pyrite-type PdSb2, (110) slab, terminated by half a plane of Sb over PdSb / DFT (r2SCAN) / tensile surface stress τ averaged over in-plane directions: -0.3 N/m